methylated amorphous SiO2 as a model for SiOCH, with 2.8 Si–CH3 nm⁻² and 1.4 OH nm⁻², B2H6 adsorbed, 1.45 nm² cell by transition-state theory on r2SCAN+rVV10 (remark: not checked against measurements; one patch of a glass that a learned potential made; the slab may have a lower form) -> kB T² d ln k_des/dT for molecular desorption at 250 °C 0.28 eV, log10(A_des / s⁻¹) for molecular desorption at 250 °C 14.8, log10 of the rate coefficient for molecular desorption in s⁻¹ at 150 °C 11.4, log10 of the rate coefficient for molecular desorption in s⁻¹ at 250 °C 12.0, log10 of the rate coefficient for molecular desorption in s⁻¹ at 350 °C 12.5, log10 of the rate coefficient for molecular desorption in s⁻¹ at 450 °C 12.7